PBEsol on HSE06 geometries predicts that substitutional Ge on the Si site adjacent to substitutional vanadium on the Si site in 4H-SiC (4H host, one h and one k site of the Si sublattice, 0 charge state, spin-1/2, near-Cs symmetry) has a spin population summed over all C atoms of 0.00 electrons, a spin population summed over all Ge atoms of 0.00 electrons, a spin population summed over all Si atoms of 0.10 electrons and a spin population summed over all V atoms of 0.90 electrons.
r²SCAN on HSE06 geometries gives C on P's site next to P on In's site in zinc-blende InP (F-43m) (charge 0, spin 1/2, about Cs symmetry) a spin population summed over all C atoms of 0.06 electrons, a spin population summed over all In atoms of 0.18 electrons and a spin population summed over all P atoms of 0.77 electrons.
DD-PBE0 on HSE06 geometries gives substitutional C on the O site (C_O) in β-Ga₂O₃ (C2/m) (q = -1, S = 1/2, 3-fold coordinated O site with a mean Ga–O distance of 1.87 Å, approximate Cs symmetry) a spin population summed over all C atoms of 0.81 electrons, a spin population summed over all Ga atoms of 0.04 electrons and a spin population summed over all O atoms of 0.15 electrons.
PBEsol on HSE06 geometries predicts that Si on C's site next to interstitial C in C (Fd-3m) (charge +1, spin 1/2, about Cs symmetry) has a spin population summed over all C atoms of 0.96 electrons and a spin population summed over all Si atoms of 0.04 electrons.